Calculated properties

MACE-MPA-0 (machine-learned potential) gives rhombohedral Lu₂AlGaO₆ (lutetium aluminum gallium oxide) [R3] a speed of sound (shear waves, polycrystal) of 3.063 km s⁻¹ and a Debye temperature from elastic constants of 456.8 K.
rSCAN gives a neutral As-on-Sb antisite (site 1 of 3) in monoclinic GaIn₅As₃Sb₃ [Pm] (24-atom cell, from the pure elements) (remark: doubtful: it includes the strain energy of another functional's geometry) a formation energy E_f of -0.38 eV.
PBE predicts that the (110) surface of Ti [Fm-3m] (12.9 Å film) has an electronic density of states near the Fermi level (within about 0.2 eV) of 1.567 states/eV per atom.
PBE gives monoclinic Ga₂AlInSb₄ (gallium aluminum indium antimonide) [Pm] a calculated band gap of 0.00 eV.
PBEsol gives the (100) surface of Au3CuSn4 [C2/m] (10.8 Å film) a work function of 4.60 eV.
PBEsol predicts that a film with its surfaces parallel to the (001) planes of NiAl₂ intermetallic (about 12 Å thick ({001} on the underlying tetragonal axes), with Sn for the outermost Al) (remark: doubtful) has an electronic density of states near the Fermi level (within about 0.2 eV) of 0.315 states/eV per atom.
PBEsol predicts that monoclinic Ti₃NbB₄ (titanium niobium boride) [Pm] (under -2.4% of biaxial strain in the (010) plane (on the ordered crystal's own axes)) has an electronic density of states near the Fermi level (within about 0.4 eV) of 0.477 states/eV per atom.
r²SCAN predicts that the (112̄0) surface plane of rhombohedral BeGeAs₂ [R3m] (7.6 Å film) has a calculated band gap of 0.39 eV.
LDA gives a neutral C vacancy (next to 2 Nb and 3 Ta) in TaNbC2 [P-6m2] (48-atom cell, from the pure elements) a formation energy E_f of 1.35 eV.
PBEsol predicts that a neutral In-site vacancy in L12 InAg₃ (32-atom cell, In-rich) (remark: doubtful: it includes the strain energy of another functional's geometry) has a formation energy E_f of 0.76 eV.
r²SCAN gives the (110) surface of B20 PtAl [P213] (3.4 Å film) a work function of 4.60 eV.
PET-MAD-S 1.6 (machine-learned potential) predicts that rhombohedral SnSi₃C₄ [R3m] has a V/N of 11.8 Å³/atom.
rev-vdW-DF2 gives a freestanding sheet of 2H-MoTe₂ (1 layer) an enthalpy of formation of -0.17 eV atom⁻¹.
SCAN gives the (010) surface plane of orthorhombic Ta₂O₅ (tantalum oxide) [Cmmm] (13.0 Å film) (remark: doubtful: it includes the strain energy of another functional's geometry) a γ_surf of 0.81 J/m^2.
PET-MAD-S 1.6 (machine-learned potential) predicts that rhombohedral InAlS₃ (indium aluminum sulfide) [R32] has an enthalpy of formation of -0.97 eV atom⁻¹.
WC predicts that the (100) surface of TaReSi4 [C2/m] (4.0 Å film) has a work function of 4.51 eV.
MS2 gives the (111) surface plane of Au (14.1 Å film) an electronic density of states near the Fermi level (within about 0.2 eV) of 0.291 states/eV per atom.
r²SCAN predicts that tetragonal Ta₂CP [P4/mmm] has an electronic density of states near the Fermi level (within about 0.4 eV) of 0.430 states/eV per atom.
PBEsol predicts that the (0001) surface plane of corundum-type In₂O₃ [R3̄c] (9.7 Å film) has a VBM depth below vacuum of 6.58 eV. As measured, In2O3 (Ia-3) has an ionisation energy of 8.15 eV.
PET-OMat-S (machine-learned potential) gives tetragonal ZrTiCoSi₂ (zirconium titanium cobalt silicide) [I4̄m2] a V/N of 15.3 Å³/atom.
PET-MAD-S 1.6 (machine-learned potential) gives HfZr3C2N2 [Cmmm] a bulk modulus K of 206 GPa.
PBE gives a neutral Cu interstitial in SnSi3CGe3 [R3m] (32-atom cell, from the pure elements) a formation energy E_f of 0.35 eV.
PBE+D3(BJ) predicts that rhombohedral InGa₂AlO₆ (indium gallium aluminum oxide) [R3] has an electron effective mass of 0.26 m0.
SevenNet-0 (machine-learned potential) predicts that a neutral N-site vacancy (next to 6 Sc) in rhombohedral Sc₃InN₄ (scandium indium nitride) [R3̄m] (32-atom cell, from the pure elements) has a formation energy E_f of 3.90 eV.